DFT results

Calculations on Cs2SbI5 (space group I4mm) with r2SCAN+rVV10 yield a magnitude of e²qQ/h at the Sb site of 136 MHz and a highest ν_NQR(Sb) of 40.7 MHz.
Calculations on Zr3Ti2Bi3 (space group P63/mcm, #193) with r2SCAN yield a magnitude of e²qQ/h at the Ti site of 19.0 MHz, a highest ν_NQR(Ti) of 4.07 MHz, a Vzz at the Bi nucleus of 26.0 ×10²¹ V/m², a Bi quadrupolar asymmetry parameter ηQ of 0.48, a magnitude of e²qQ/h at the Bi site of 265 MHz and a highest ν_NQR(Bi) of 43.4 MHz.
With r2SCAN+rVV10, we obtain for TlAgMgCl4 (space group P21/m, #11) a magnitude of e²qQ/h at the Mg site of 4.22 MHz and a highest ν_NQR(Mg) of 1.21 MHz.
Calculations on Cu2ZrSe2S (space group C2/m, #12) with r2SCAN yield a magnitude of e²qQ/h at the S site of 8.15 MHz and a highest ν_NQR(S) of 4.35 MHz.
With r2SCAN, we obtain for ZrTaAs (space group Pnma, #62) a magnitude of e²qQ/h at the Ta site of 1143 MHz, a highest ν_NQR(Ta) of 238 MHz, a Vzz at the As nucleus of 4.19 ×10²¹ V/m², an As quadrupolar asymmetry parameter ηQ of 0.72, a magnitude of e²qQ/h at the As site of 31.5 MHz and a highest ν_NQR(As) of 17.1 MHz.
With r2SCAN, we obtain for NaLi3ZnTeO6 (space group C2, #5) a magnitude of e²qQ/h at the Zn site of 9.14 MHz, a highest ν_NQR(Zn) of 2.46 MHz, a Vzz at the Te nucleus of -1.13 ×10²¹ V/m² and a Te quadrupolar asymmetry parameter ηQ of 0.05.
With r2SCAN, we obtain for CsPaV2O7 (space group P4/mmm, #123) a magnitude of e²qQ/h at the V site of 0.860 MHz and a highest ν_NQR(V) of 0.184 MHz.
With r2SCAN, we obtain for Rb2KCdF5 (space group Immm, #71) a magnitude of e²qQ/h at the K site of 2.11 MHz, a highest ν_NQR(K) of 1.16 MHz, a Vzz at the Cd nucleus of 0.98 ×10²¹ V/m² and a Cd quadrupolar asymmetry parameter ηQ of 0.42.
With r2SCAN, we obtain for RbNaOs2O8 (space group C2/m, #12) a magnitude of e²qQ/h at the Na site of 0.616 MHz and a highest ν_NQR(Na) of 0.324 MHz.
Calculations on Ca2ScMoO6 (space group P21/c) with r2SCAN+U yield a magnitude of e²qQ/h at the Sc site of 16.7 MHz, a highest ν_NQR(Sc) of 3.56 MHz, a Vzz at the Mo nucleus of 7.63 ×10²¹ V/m², a Mo quadrupolar asymmetry parameter ηQ of 0.26, a magnitude of e²qQ/h at the Mo site of 4.06 MHz and a highest ν_NQR(Mo) of 1.20 MHz.
With r2SCAN, we obtain for SrYON (space group Pbcm) a magnitude of e²qQ/h at the N site of 0.429 MHz and a highest ν_NQR(N) of 0.403 MHz.
Calculations on Zr2VAgN (space group P4/mmm, #123) with r2SCAN yield a magnitude of e²qQ/h at the N site of 0.245 MHz and a highest ν_NQR(N) of 0.184 MHz.
Calculations on VRuRhPt (space group Pmmm) with r2SCAN yield a magnitude of e²qQ/h at the Ru site of 41.3 MHz, a highest ν_NQR(Ru) of 12.3 MHz, a Vzz at the Rh nucleus of 1.76 ×10²¹ V/m² and a Rh quadrupolar asymmetry parameter ηQ of 0.97.
With r2SCAN, we obtain for EuZnGeS4 (space group Fddd, #70) a magnitude of e²qQ/h at the Ge site of 36.8 MHz and a highest ν_NQR(Ge) of 6.02 MHz.
Calculations on RbNbBr3Cl3 (space group R3m, #160) with r2SCAN+rVV10 yield a magnitude of e²qQ/h at the Nb site of 0.733 MHz, a highest ν_NQR(Nb) of 0.122 MHz, a Vzz at the Br nucleus of 17.1 ×10²¹ V/m², a Br quadrupolar asymmetry parameter ηQ of 0.34, a magnitude of e²qQ/h at the Br site of 128 MHz and a highest ν_NQR(Br) of 65.2 MHz.
With r2SCAN+U, we obtain for Li2MnTiO4 (space group I-4m2, #119) a magnitude of e²qQ/h at the Ti site of 40.7 MHz and a highest ν_NQR(Ti) of 8.72 MHz.
Calculations on GaAl2 (space group Fddd) with r2SCAN yield a magnitude of e²qQ/h at the Al site of 1.61 MHz and a highest ν_NQR(Al) of 0.431 MHz.
Calculations on KBiSnCl6 (space group P42nm, #102) with r2SCAN+rVV10 yield a magnitude of e²qQ/h at the Bi site of 62.2 MHz, a highest ν_NQR(Bi) of 10.3 MHz, a Vzz at the Sn nucleus of -2.33 ×10²¹ V/m² and a Sn quadrupolar asymmetry parameter ηQ of 0.03.
With r2SCAN+rVV10, we obtain for K2InCl4F (space group P4/mmm, #123) a magnitude of e²qQ/h at the In site of 103 MHz, a highest ν_NQR(In) of 17.1 MHz, a Vzz at the Cl nucleus of 9.84 ×10²¹ V/m², a Cl quadrupolar asymmetry parameter ηQ of 0.08, a magnitude of e²qQ/h at the Cl site of 19.4 MHz and a highest ν_NQR(Cl) of 9.73 MHz.
With r2SCAN, we obtain for BiInTa2O8 (space group P-1) a magnitude of e²qQ/h at the In site of 115 MHz and a highest ν_NQR(In) of 17.7 MHz.
With r2SCAN, we obtain for LiIrB (space group Fddd, #70) a magnitude of e²qQ/h at the B site of 1.19 MHz and a highest ν_NQR(B) of 0.678 MHz.
Calculations on Cs2Li2P2Se6 (space group C2/m) with r2SCAN+rVV10 yield a magnitude of e²qQ/h at the Li site of 0.152 MHz, a highest ν_NQR(Li) of 0.084 MHz, a Vzz at the P nucleus of 0.33 ×10²¹ V/m² and a P quadrupolar asymmetry parameter ηQ of 0.12.
Calculations on CeTcMnSi2 (space group I-4m2) with r2SCAN yield a magnitude of e²qQ/h at the Mn site of 20.9 MHz, a highest ν_NQR(Mn) of 6.28 MHz, a Vzz at the Si nucleus of 2.34 ×10²¹ V/m² and a Si quadrupolar asymmetry parameter ηQ of 0.73.
Calculations on Sc2BiS (space group R-3m, #166) with r2SCAN yield a magnitude of e²qQ/h at the Bi site of 100 MHz, a highest ν_NQR(Bi) of 16.7 MHz, a Vzz at the S nucleus of -1.89 ×10²¹ V/m², a S quadrupolar asymmetry parameter ηQ of 0.00, a magnitude of e²qQ/h at the S site of 3.17 MHz and a highest ν_NQR(S) of 1.59 MHz.